Calculated properties

crystal  space group  method  result
Tl2TeI8  C2/m, monoclinic  r²SCAN+rVV10  shortest I–I bond length 2.85 Å; Te–I nearest-neighbor distance 2.96 Å; Tl–I nearest-neighbor distance 3.07 Å
Cs3NaAg2P2  Pm  r²SCAN+rVV10  Ag–P nearest-neighbor distance 2.42 Å; Na–P nearest-neighbor distance 3.04 Å; Cs–P nearest-neighbor distance 3.47 Å; Cs–Na nearest-neighbor distance 3.63 Å